First-principles data

Crystal	System	Functional	Remark	Infrared intensity (per cell, field normal to the surface) [km/mol]
(101)-oriented alpha-cristobalite SiO$_{2}$ with 4.9 Q3 Si-OH surface sites per nm²	band of the symmetric Si-Cl stretch of Cl bonded to Si (one mode per cell) at the reacting site after the step O-H* + Si(nPr)Cl3 → O-SiCl3* + C3H8, 1.6 nm² cell	GGA-PBEsol	not checked against measurements; the product may have lower forms; less sure, as it couples to atoms that were held	18